First-principles data

monoclinic ordered Ba₀.₂₅Sr₀.₂₅Ca₀.₅Te(10-1) slab (P2/m), terminated by Te over SrCa and, on the other side, terminated by BaCaTe₂ over Te
functional: r2SCAN+rVV10
mean surface excess energy per unit area: 0.42 J/m²
tensile surface stress averaged over both faces and all in-plane directions: 0.7 N/m

tetragonal AlCu₂BS₄(101) slab (I-4), terminated by Cu over S and, on the other side, terminated by S over B, S and Al
functional: r²SCAN
mean surface excess energy per unit area: 0.48 J/m²
energy of the lowest unoccupied surface state below the CBM: 0.23 eV
tensile surface stress averaged over both faces and all in-plane directions: 0.0 N/m

tetragonal ordered Hg₀.₄Cd₀.₄Zn₀.₂Te(001) slab (I-4m2), terminated by a half-occupied layer of Hg over Te and Hg and, on the other side, terminated by a half-occupied layer of Hg over Te and Cd
functional: r2SCAN+rVV10
mean surface excess energy per unit area: 0.23 J/m²
tensile surface stress averaged over both faces and all in-plane directions: 0.3 N/m

antiperovskite AlCe₃N(110) slab, terminated by CeAlN over 2 Ce and, on the other side, terminated by 2 Ce over CeAlN
functional: r²SCAN
mean surface excess energy per unit area: 1.27 J/m²
tensile surface stress averaged over both faces and all in-plane directions: 1.3 N/m